DFT results

ScPd3Ga2 in P63/mmc, No. 194 / r²SCAN / C_abs/V of a small sphere in water (400–700 nm) 19 μm²/μm³ / C_abs/V of a small sphere in water (700–1350 nm) 6.1 μm²/μm³
VMnGa2 in P4/mmm / r²SCAN / nearest-neighbour Ga–Ga distance 2.70 Å / shortest V–Mn bond length 2.70 Å
Ra2CeIrO6 in Fm-3m, No. 225 / r²SCAN / mean Bader charge on radium atoms 1.62 e / mean Bader charge on cerium atoms 2.23 e / mean Bader charge on iridium atoms 1.79 e / mean Bader charge on oxygen atoms -1.21 e
Sr2Pt2Ga in Immm / r²SCAN (remark: metallic, and in good metals electrons carry most of the heat) / Pugh's ratio B/G 2.15 / speed of longitudinal sound waves 3.56 km/s / S-wave velocity V_S 1.90 km/s / average acoustic velocity 2.13 km/s / Θ_D 220 K / glass limit of κ_lat 0.50 W m⁻¹ K⁻¹
Ag2Au9Ga in P4/mmm, No. 123 / r²SCAN / V_zz(Ga) -0.49 ×10²¹ V/m² / η_Q(Ga) 0.00 / unsigned quadrupole coupling constant (QCC) of Ga 2.04 MHz / highest Ga NQR frequency 1.02 MHz
La5In4Ge in P4/mmm / r²SCAN / ω_p 3.03 eV / rms electron group velocity at E_F 4.60 ×10⁵ m/s / figure of merit ρ_0λ 30.2 ×10⁻¹⁶ Ω m² / smallest intraband plasma frequency 2.97 eV / max. plasma freq. 3.06 eV / product of bulk resistivity and mean free path (ρ_0λ) along the optimal axis 26.6 ×10⁻¹⁶ Ω m²
MgICl in P21/m, No. 11 / r2SCAN+rVV10 / calculated E_gap 4.28 eV
Ba2MgZn3Ga4 in P-4m2 / r²SCAN / Ga 4p orbital occupancy per atom 3.0 / occupied Ga 4p band centre relative to E_F -1.93 eV
Sc4PNS2 in P2/m, No. 10 / r²SCAN / mean imaginary part of the interband dielectric function from 800 to 2500 nm 12
BaCo2AsP in I4mm, No. 107 / r²SCAN / saturation magnetic polarisation J_s 0.14 T / spin polarisation P(E_F) 42 %
RbTl2MgF5 in Immm, No. 71 / r²SCAN / V_zz(Mg) -0.122 ×10²¹ V/m² / η_Q(Mg) 0.93 / unsigned quadrupole coupling constant (QCC) of Mg 0.585 MHz / highest Mg NQR frequency 0.157 MHz
Pr2Co2Al in C2/c, No. 15 / r²SCAN / V_zz(Co) 1.48 ×10²¹ V/m² / η_Q(Co) 0.76 / unsigned quadrupole coupling constant (QCC) of Co 15.0 MHz / highest Co NQR frequency 3.02 MHz / V_zz(Al) -1.36 ×10²¹ V/m² / η_Q(Al) 0.42
Ba4N2HCl in R-3m / r2SCAN+SOC / bandgap (r2SCAN, SOC included) 1.26 eV
Cs3Pu3SnS8 in R-3m, No. 166 / HSE06 / calculated E_gap 0.24 eV
BaH2Br4 in Fdd2, No. 43 / r2SCAN+rVV10 / V_zz(Ba) -6.26 ×10²¹ V/m² / η_Q(Ba) 0.16 / unsigned quadrupole coupling constant (QCC) of Ba 35.7 MHz / highest Ba NQR frequency 17.9 MHz / V_zz(H) 0.75 ×10²¹ V/m² / η_Q(H) 0.04
CaGeO3 wollastonite / r²SCAN / C44 51.9 GPa / C55 22.3 GPa / C66 38.9 GPa / C14 -0.3 GPa / C15 4.5 GPa / C16 -0.9 GPa
V3Co2Pt3 in Pmmm, No. 47 / r²SCAN / maximum ρλ over the transport axes 16.1 ×10⁻¹⁶ Ω m²
NbNi2TeSe2 in P21/m, No. 11 / r2SCAN+rVV10 / unscreened intraband plasma energy 1.84 eV / minimum unscreened ħω_p over polarizations 1.03 eV / lowest bulk plasmon energy 19.20 eV / fraction of incident sunlight absorbed by an opaque specimen 58 % / fraction of daylight transmitted by a 10-nm-thick film 29 % / width of the hyperbolic frequency range 0.00 eV
ordered Ba0.5Sr0.5Sn in Amm2, No. 38 / r²SCAN / average volume per atom 37.5 Å³ per atom
Sc2Pt7Al12 in P-6, No. 174 / r²SCAN / unscreened intraband plasma energy 3.54 eV / minimum unscreened ħω_p over polarizations 2.83 eV / lowest bulk plasmon energy 18.54 eV / plasmonic quality factor −ε_1/ε_2 at 633 nm 0.36 / fraction of incident sunlight absorbed by an opaque specimen 36 % / fraction of daylight transmitted by a 10-nm-thick film 26 %
La8FePd2 in C2/m, No. 12 / r²SCAN / Pd 4d orbital occupancy per atom 9.2 / occupied Pd 4d band centre relative to E_F -3.52 eV
Ho3Pd4Ge4 in Immm, No. 71 / r²SCAN / shortest Pd–Ge bond length 2.56 Å / shortest Ho–Ge bond length 2.99 Å
FeSi-type OsSi in P213, No. 198 / r2SCAN shifted to the HSE06 gap / long-wavelength limit of the optical refractive index n_∞ 4.31 / optical dielectric constant 18.6 / refractive index at 589 nm 4.48 / photon energy at which the direct absorption coefficient reaches 1 μm⁻¹ 1.19 eV / calculated absorption onset relative to the band gap 0.05 eV / photon energy at which the direct absorption coefficient reaches 10 μm⁻¹ 1.61 eV
LaCu6Ga6 in Immm, No. 71 / r²SCAN / ω_p 5.32 eV / rms electron group velocity at E_F 8.37 ×10⁵ m/s / figure of merit ρ_0λ 15.1 ×10⁻¹⁶ Ω m² / smallest intraband plasma frequency 4.87 eV / max. plasma freq. 6.09 eV / product of bulk resistivity and mean free path (ρ_0λ) along the optimal axis 11.5 ×10⁻¹⁶ Ω m²
ordered ScSe0.2S0.8 in R-3m, No. 166 / r²SCAN / maximum ρλ over the transport axes 16.0 ×10⁻¹⁶ Ω m²
Ag6CdTe4 in I-42m, No. 121 / r2SCAN+rVV10 / interband contribution to ε_2 at 3 eV 17 / interband contribution to ε_2 at 5 eV 8.5
K2WOCl5 in I4mm, No. 107 / r2SCAN+U+rVV10 shifted to the HSE06 gap / ordinary-ray index of refraction at a wavelength of 589 nm 1.93 / index of refraction along c at a wavelength of 589 nm 1.98
MoOCl3 in P21/c, No. 14 / r2SCAN+U+rVV10 / hole effective mass m_h* at 7° from [001] 3.7 m0 / hole effective mass at 7° from the normal to the bc plane 22 m0
Y2AsS in R-3m, No. 166 / r²SCAN / lightness (L*) 47 / CIE 1976 a* coordinate -6 / colour coordinate b* -16 / CIELAB chroma C* 17
VCrRuSi in F-43m, No. 216 / r²SCAN / magnetic moment per atom 0.25 μB per atom
Mg4CrRh5 in P4/mmm, No. 123 / r²SCAN / calculated E_gap 0.00 eV
Rb3Nd2AcSe6 in C2/m, No. 12 / r2SCAN+rVV10 shifted to the HSE06 gap / long-wavelength limit of the optical refractive index n_∞ 2.23 / optical dielectric constant 4.98 / refractive index at 589 nm 2.37 / Δn(λ → ∞) 0.111 / birefringence (λ = 589 nm) 0.151 / reciprocal dispersive power 11